a (110)-oriented BiRu₂Sc surface in No. 225 (9.1-Å-thick slab) was studied in PBEsol, where its WF equals 4.08 eV.
Within HSE06, a (110)-oriented Zn₂PtZr surface in No. 216 (6.7-Å-thick slab) is found to have a WF of 4.05 eV.
A (010) film of Ni2GaP (about 8 Å thick (on the ordered crystal's own axes)) was studied in HSE06, where its WF equals 4.79 eV.
Within BLYP, the (100) surface of PdAg3 in Pmmn (7.0 Å film) is found to have a WF of 4.22 eV.
a (10-10)-oriented InPd₂La₃Mg₃ surface in No. 189 (19.6-Å-thick slab) was studied in HSE06, where its WF equals 2.80 eV.
a (110)-oriented Zn₂NiSc₃ surface in No. 123 (4.6-Å-thick slab) was studied in BEEF-vdW, where its WF equals 3.69 eV.
A (100) thin film of PdRhLaSbAs (thickness ≈ 9 Å, indices referred to the ordered cell) was studied in r2SCAN, where its WF equals 4.14 eV.
Within PBEsol, a (100) thin film of Zn₂Pd₂Zr (about 11 Å thick, orientation given in the ordered crystal's axes, with gold in place of the outermost palladium) is found to have a WF of 4.66 eV.